DFT results

| Compound | Space group | System | Functional | Minimum Fe–Fe separation [Å] |
|---|---|---|---|---|
| FeW$_7$B$_4$ | Imma | middle pair | r²SCAN | 4.118 |
| Cd25Fe2S27 | Imm2 | close pair | r²SCAN | 3.542 |